Calculated properties

Formula & Space group & Case & Functional & Result \\
\hline
IrCu4Ag & #156 & +3% [11-20] uniaxial strain & HISS & energy relative to the unstrained cell 4.207 meV/atom; uniaxial stress, positive in tension 4.234 GPa \\
ZrSe2O6 & #164 & +3% biaxial strain parallel to (0001) & MACE-MPA-0+D3(BJ) (machine-learned potential) & energy relative to the unstrained cell 14.95 meV/atom; mean in-plane stress, positive in tension 4.906 GPa \\
Nb2C & #164 & +2% biaxial strain parallel to (11-20) & MACE-MPA-0 (machine-learned potential) & energy relative to the unstrained cell 12.91 meV/atom; mean in-plane stress, positive in tension 7.058 GPa \\
ordered ScTe0.5S0.5 & #160 & +1% biaxial strain parallel to (10-10) & DFT-r2SCAN & energy relative to the unstrained cell 2.238 meV/atom; mean in-plane stress, positive in tension 1.738 GPa \\
Hg2Cd4S3Se3 & #156 & +1.6% biaxial strain parallel to (0001) & DFT-r2SCAN & energy relative to the unstrained cell 3.566 meV/atom; mean in-plane stress, positive in tension 1.403 GPa \\
Pt4NiCu5 & #123 & +1% biaxial strain parallel to (001) & DFT-r2SCAN & energy relative to the unstrained cell 1.026 meV/atom; mean in-plane stress, positive in tension 1.277 GPa \\
Ag8Ni & I4/mmm & -1.5% biaxial strain in the (001) plane & MACE-MPA-0 (machine-learned potential) & energy relative to the unstrained cell 1.894 meV/atom; mean in-plane stress, positive in tension -1.236 GPa \\
ordered Hg0.75Zn0.25S0.25Te0.75 & #160 & sheared by +5.4% between the [11-20] and [0001] axes & DFT-r2SCAN & energy relative to the unstrained cell 2.062 meV/atom; shear stress 0.527 GPa \\
BaNiF6 & R-3m & +4.5% biaxial strain in the (0001) plane, other dimensions held & SevenNet-l3i5 (machine-learned potential) & energy relative to the unstrained cell 16.83 meV/atom; mean in-plane stress, positive in tension 3.652 GPa \\
scheelite-type ZrGeO4 & - & sheared by +2.25% between the [100] and [001] axes & DFT-PBEsol & energy relative to the unstrained cell 1.234 meV/atom; shear stress 1.695 GPa \\
CdZn5Se4Te2 & #157 & -1.6% biaxial strain parallel to (0001) & Stillinger-Weber (force field) & energy relative to the unstrained cell 5.797 meV/atom; mean in-plane stress, positive in tension -2.336 GPa \\
In2Al5As4Sb3 & R3m & -0.75% uniaxial strain along [0001] & SOGGA & energy relative to the unstrained cell 0.466 meV/atom; uniaxial stress, positive in tension -0.731 GPa \\
GeH3Cl & #36 & -2% biaxial strain parallel to (001) & rVV10 & energy relative to the unstrained cell 0.635 meV/atom; mean in-plane stress, positive in tension -0.332 GPa \\
In2F3 & #12 & +1.5% biaxial strain parallel to (001) & SevenNet-l3i5 (machine-learned potential) & energy relative to the unstrained cell 1.168 meV/atom; mean in-plane stress, positive in tension 0.605 GPa \\
CrNi3 & Pmmm & +1.5% biaxial strain in the (001) plane, other dimensions held & MEAM (force field) & energy relative to the unstrained cell 6.537 meV/atom; mean in-plane stress, positive in tension 6.006 GPa \\
TaNi4Al5 & P4/mmm & +1% biaxial strain in the (001) plane & MACE-MPA-0 (machine-learned potential) & energy relative to the unstrained cell 1.540 meV/atom; mean in-plane stress, positive in tension 1.927 GPa \\